We ran r²SCAN+rVV10 on the nonpolar orthorhombic Pbcn polymorph of Hf0.5Zr0.5O2 at cation fractions of 12.5% Al and 6.25% Mo (zero external stress, random alloy modelled by one Hf13Zr13Al4Mo2O64 SQS) and found that its effective coordination number of Mo is 5.1, its d_mean(Mo), bond length is 1.871 Å, its effective coordination number of O is 2.7 and its d_mean(O), bond length is 2.035 Å.